Simulation summary

We ran r²SCAN on Ba3HfSn2O9 (01-11) [P-3m1, no. 164] (outermost layer Ba3O3, subsurface HfSn2O6, from the bulk band edges) and found that its IP is 4.0 eV.
We ran HSE on ZnRhF6 (0001) [R-3, no. 148] (outermost layer 3 F, subsurface Rh, from the bulk band edges) and found that its IP is 10.3 eV.
We ran HSE on orthorhombic-I hafnium(IV) oxide (121) (outermost layer O, subsurface 4 O, from the bulk band edges) and found that its IP is 8.3 eV.
When the (101) surface of Ba(NH3)(BH4)2 [Pnma] (ending in 2 H over half a plane of H and H, from the bulk band edges) is calculated with HSE, the IP is 7.8 eV.
We ran r2SCAN+rVV10 on C12H16AgBF4N4O2 (110) [P-4, no. 81] (outermost layer F, subsurface HF, AgB, F (out of HF) and N, from the bulk band edges) and found that its IP is 7.8 eV.
When CsCl-type caesium iodide (211) (outermost layer a half layer of CsI, subsurface CsI, from the bulk band edges) is calculated with HSE, the IP is 5.8 eV. In the lab, CsI (Pm-3m) shows an ionisation energy of 6.45 eV (photoelectric threshold).
When the (010) surface of Ba3CaSb2O9 [C2/c] (ending in Ba2O2 (out of Ba2Sb2O2) over 2 O, 2 Sb (out of Ba2Sb2O2) and 4 O, from the bulk band edges) is calculated with r²SCAN, the IP is 4.9 eV.
We ran HSE on caesium tellurate (101) [Pnma, no. 62] (outermost layer 2 O, subsurface Cs, from the bulk band edges) and found that its IP is 7.2 eV.
We ran r²SCAN on LaSi3N5 (001) [P212121, no. 19] (outermost layer N, subsurface LaSiN, from the bulk band edges) and found that its IP is 5.2 eV.
We ran HSE on the (0001) surface of antarcticite (CaCl2·6H2O) (outermost layer 3 H, subsurface 3 O, from the bulk band edges) and found that its IP is 8.2 eV.
When the (001) surface of CaSn2O4 [Imma] (ending in Sn2O4 over Sn, from the bulk band edges) is calculated with r²SCAN, the IP is 5.1 eV.
We ran HSE on the (001) surface of Y2OS2 [P21/c] (ending in S over S and O, from the bulk band edges) and found that its IP is 6.8 eV.
We ran HSE on Zn2VO(PO4)2 (100) [I4cm, no. 108] (outermost layer a half layer of VO, subsurface O, from the bulk band edges) and found that its IP is 8.2 eV.
When the (001) surface of Cr2TeO6 [P42/mnm] (ending in CrO2 over TeO2, from the bulk band edges) is calculated with r2SCAN+U, the IP is 5.4 eV.
When ordered In0.75Al0.25Sb (001) [I-42m, no. 121] (outermost layer a half layer of In, subsurface 2 Sb, from the bulk band edges) is calculated with HSE, the IP is 4.7 eV.
We ran HSE on Ba2V3O9 (001) [P21, no. 4] (outermost layer O, subsurface BaO, from the bulk band edges) and found that its IP is 6.2 eV.